The neutral Te vacancy (6-fold site) in Te2Se (#160) (48-site supercell, μ_Te at the Te-rich limit) was studied in TM (remark: doubtful: it includes the strain energy of another functional's geometry), where its energy of formation equals 0.79 eV.
A neutral Zn vacancy in MgZnS2 (I-42d) (32-atom cell, from the pure elements) was studied in PET-OMat-S (machine-learned potential), where its energy of formation equals 4.43 eV.
Within PET-MAD-S 1.6 (machine-learned potential), the neutral Mo vacancy (site 2 of 8) in WMo9Ge4Si2 (#1) (relative to the pure elements, supercell of 32 atoms) is found to have an energy of formation of 1.25 eV.
The neutral Ag vacancy in RuAgO3 (#47) (relative to the pure elements, supercell of 30 atoms) was studied in MACE-MPA-0 (machine-learned potential), where its energy of formation equals 0.29 eV.
Within GGA-PBEsol, the neutral As vacancy (site 2 of 5) in InGa4As5 (#8) (relative to the pure elements, supercell of 30 atoms) (remark: doubtful) is found to have an energy of formation of 2.99 eV.
A neutral interstitial C atom in HfZn8 (#139) (27-site supercell, μ_Hf at the Hf-rich limit) was studied in SOGGA (remark: doubtful: it includes the strain energy of another functional's geometry), where its energy of formation equals 1.31 eV.
Within GGA-PBEsol, a neutral Zr antisite on the Ti site in ZrTiAs2Te2 (#44) (relative to the pure elements, supercell of 30 atoms) is found to have an energy of formation of -0.49 eV.
Within HSE, a neutral Na vacancy in post-perovskite NaZnF3 (Cmcm) (30-atom cell, from the pure elements) (remark: doubtful: it includes the strain energy of another functional's geometry) is found to have an energy of formation of 6.88 eV.
Within r2SCAN+SOC, a neutral Ba vacancy (18-fold site) in Ba3In3Ga2 (P63/mmc) (32-atom cell, from the pure elements) (remark: doubtful: it includes the strain energy of another functional's geometry) is found to have an energy of formation of 1.88 eV.
Within MACE-MPA-0 (machine-learned potential), a neutral native Ge interstitial in Ge3Si2 (#15) (50-site supercell, μ_Ge at the Ge-rich limit) is found to have an energy of formation of 2.86 eV.
A neutral Zn-on-Y antisite in YZnIn6 (P4/mmm) (32-atom cell, from the pure elements) was studied in MACE-MPA-0 (machine-learned potential), where its energy of formation equals 1.97 eV.
Within SCAN+rVV10, the neutral Ga vacancy (site 1 of 4) in InGa4NAs4 (#160) (relative to the pure elements, supercell of 40 atoms) (remark: doubtful: it includes the strain energy of another functional's geometry) is found to have an energy of formation of 3.14 eV.